* a-InGaO (In:Ga = 2:1), In atom (bonded to 5 O and 1 H; to 6 O without the defect; 2.02 Å from the defect) at an O vacancy holding one H (charge -1; as H on metal; the missing O was bonded to 2 In and 1 Ga; nearest metals In at 1.8 Å, In at 2.2 Å, Ga at 2.9 Å, Ga at 3.2 Å and Ga at 3.2 Å): HSE06 on r2SCAN geometries (remark: such values missed their lab check, which had only other elements; a learned potential made the glass; it may ionize in a larger cell; metals trap two of the electrons, and in HSE06 such forms are almost never as stable as charge +1) ¹¹⁵In nuclear quadrupole coupling constant (C_Q) -245 MHz
* a-InZnO (In:Zn = 1:1), In atom (bonded to 5 O at 2.05 to 2.57 Å), defect-free, quenched sample 2: r2SCAN with semicore states (remark: such values missed their lab check, which had only other elements; a learned potential made the glass) ¹¹⁵In nuclear quadrupole coupling constant (C_Q) 262 MHz